First-principles data

Crystal  System  Method  Remark  Result
Si vacancy with added 3 H near the interface of Si$_2$N$_2$O on Si(001)  z = 3.5 Å into Si, with z = 0 at interface 1  r2SCAN  one site in one model; a broken-symmetry spin state; includes a wider rearrangement of the stack; not checked against measurements  binding energy against dissociation into 3 free H atoms (positive = bound), with charge 0 conserved 10.15 eV
Si vacancy with added 3 H near the interface of Si$_4$O$_5$N$_2$ on Si(001)  z = 1.0 Å into Si, with z = 0 at interface 1  HSE06  one site in one model; not checked against measurements  binding energy against dissociation into 3 free H atoms (positive = bound), with charge +1 conserved 8.78 eV; binding energy against dissociation into 3 free H atoms (positive = bound), with charge 0 conserved 8.59 eV; binding energy w.r.t. 3 gas-phase H atoms (positive when bound), Fermi level at the valence band edge of Si 8.78 eV; binding energy relative to 3 atomic H (positive if bound), Fermi level at the center of the Si bandgap 8.61 eV; energy released on binding 3 free H atoms, E$_F$ = E$_{CBM}$ of Si 8.70 eV